Computed values

amorphous Al0.41Si0.32Ba0.27O1.13N0.26 was studied in r2SCAN+rVV10 (remark: a learned potential made the glass), where its specific heat capacity in the harmonic approximation at 100 K equals 0.206 kJ/(kg K), its specific heat capacity in the harmonic approximation at 150 K equals 0.303 kJ/(kg K), its specific heat capacity in the harmonic approximation at 200 K equals 0.385 kJ/(kg K), its specific heat capacity in the harmonic approximation at 250 K equals 0.452 kJ/(kg K), its specific heat capacity in the harmonic approximation at 300 K equals 0.506 kJ/(kg K) and its specific heat capacity in the harmonic approximation at 400 K equals 0.584 kJ/(kg K).

amorphous Co58B24Si18 was studied in DFT-r2SCAN (remark: a learned potential made the glass), where its specific heat capacity in the harmonic approximation at 100 K equals 0.217 kJ/(kg K), its specific heat capacity in the harmonic approximation at 150 K equals 0.330 kJ/(kg K), its specific heat capacity in the harmonic approximation at 200 K equals 0.405 kJ/(kg K), its specific heat capacity in the harmonic approximation at 250 K equals 0.455 kJ/(kg K), its specific heat capacity in the harmonic approximation at 300 K equals 0.489 kJ/(kg K) and its specific heat capacity in the harmonic approximation at 400 K equals 0.529 kJ/(kg K).

amorphous Zr76Hf14Ta10 oxide was studied in r2SCAN+rVV10 (remark: a learned potential made the glass), where its specific heat capacity in the harmonic approximation at 100 K equals 0.153 kJ/(kg K), its specific heat capacity in the harmonic approximation at 150 K equals 0.241 kJ/(kg K), its specific heat capacity in the harmonic approximation at 200 K equals 0.309 kJ/(kg K), its specific heat capacity in the harmonic approximation at 250 K equals 0.359 kJ/(kg K), its specific heat capacity in the harmonic approximation at 300 K equals 0.396 kJ/(kg K) and its specific heat capacity in the harmonic approximation at 400 K equals 0.442 kJ/(kg K).

amorphous In40O60 was studied in r2SCAN+rVV10 (remark: a learned potential made the glass), where its specific heat capacity in the harmonic approximation at 500 K equals 0.411 kJ/(kg K) and its specific heat capacity in the harmonic approximation at 600 K equals 0.422 kJ/(kg K).

amorphous Ge5As11Se84 (at.%) was studied in r2SCAN+rVV10 (remark: a learned potential made the glass), where its specific heat capacity in the harmonic approximation at 100 K equals 0.227 kJ/(kg K), its specific heat capacity in the harmonic approximation at 150 K equals 0.267 kJ/(kg K), its specific heat capacity in the harmonic approximation at 200 K equals 0.287 kJ/(kg K), its specific heat capacity in the harmonic approximation at 250 K equals 0.297 kJ/(kg K), its specific heat capacity in the harmonic approximation at 300 K equals 0.304 kJ/(kg K) and its specific heat capacity in the harmonic approximation at 400 K equals 0.310 kJ/(kg K).

Within r2SCAN+rVV10, amorphous In64Sn29Ga7 oxide (remark: a learned potential made the glass) is found to have a specific heat capacity in the harmonic approximation at 100 K of 0.164 kJ/(kg K), a specific heat capacity in the harmonic approximation at 150 K of 0.239 kJ/(kg K), a specific heat capacity in the harmonic approximation at 200 K of 0.297 kJ/(kg K), a specific heat capacity in the harmonic approximation at 250 K of 0.339 kJ/(kg K), a specific heat capacity in the harmonic approximation at 300 K of 0.369 kJ/(kg K) and a specific heat capacity in the harmonic approximation at 400 K of 0.408 kJ/(kg K).

amorphous B70N30 at 2.633 g/cm³ was studied in r2SCAN+rVV10 (remark: a learned potential made the glass), where its specific heat capacity in the harmonic approximation at 500 K equals 1.48 kJ/(kg K) and its specific heat capacity in the harmonic approximation at 600 K equals 1.63 kJ/(kg K).

amorphous Zr55Cu30Al10Ni5 was studied in DFT-r2SCAN (remark: a learned potential made the glass), where its specific heat capacity in the harmonic approximation at 100 K equals 0.224 kJ/(kg K), its specific heat capacity in the harmonic approximation at 150 K equals 0.274 kJ/(kg K), its specific heat capacity in the harmonic approximation at 200 K equals 0.297 kJ/(kg K), its specific heat capacity in the harmonic approximation at 250 K equals 0.309 kJ/(kg K), its specific heat capacity in the harmonic approximation at 300 K equals 0.316 kJ/(kg K) and its specific heat capacity in the harmonic approximation at 400 K equals 0.323 kJ/(kg K).

amorphous Co64Fe12Zr9B15 (at.%) was studied in DFT-r2SCAN (remark: a learned potential made the glass), where its specific heat capacity in the harmonic approximation at 100 K equals 0.227 kJ/(kg K), its specific heat capacity in the harmonic approximation at 150 K equals 0.312 kJ/(kg K), its specific heat capacity in the harmonic approximation at 200 K equals 0.360 kJ/(kg K), its specific heat capacity in the harmonic approximation at 250 K equals 0.389 kJ/(kg K), its specific heat capacity in the harmonic approximation at 300 K equals 0.407 kJ/(kg K) and its specific heat capacity in the harmonic approximation at 400 K equals 0.428 kJ/(kg K).

amorphous Hf59La41 oxide was studied in r2SCAN+rVV10 (remark: a learned potential made the glass), where its specific heat capacity in the harmonic approximation at 500 K equals 0.333 kJ/(kg K) and its specific heat capacity in the harmonic approximation at 600 K equals 0.342 kJ/(kg K).

Within r2SCAN+rVV10, amorphous TiO2–La2O3–SiO2 (57.5 mol% TiO2, 14.9 mol% La2O3, 27.6 mol% SiO2) (remark: a learned potential made the glass) is found to have a specific heat capacity in the harmonic approximation at 100 K of 0.213 kJ/(kg K), a specific heat capacity in the harmonic approximation at 150 K of 0.325 kJ/(kg K), a specific heat capacity in the harmonic approximation at 200 K of 0.412 kJ/(kg K), a specific heat capacity in the harmonic approximation at 250 K of 0.479 kJ/(kg K), a specific heat capacity in the harmonic approximation at 300 K of 0.531 kJ/(kg K) and a specific heat capacity in the harmonic approximation at 400 K of 0.600 kJ/(kg K).

Within r2SCAN+rVV10, amorphous Si65B35 oxynitride with 65% N (remark: a learned potential made the glass) is found to have a specific heat capacity in the harmonic approximation at 500 K of 1.04 kJ/(kg K) and a specific heat capacity in the harmonic approximation at 600 K of 1.12 kJ/(kg K).